Calculated properties

HSE06 predicts that orthorhombic Cu1 K1 P3 in Fmmm, orthorhombic has a calculated energy band gap of 0.38 eV.
r2SCAN predicts that AuPb in P63/mmc has a calculated energy band gap of 0.00 eV.
HSE06 gives monoclinic Fe1 Os1 P8 in C2, monoclinic a calculated energy band gap of 1.71 eV.
HSE06 predicts that monoclinic Ge1 Li1 Sb1 Te3 in Cc, monoclinic has a calculated energy band gap of 0.74 eV.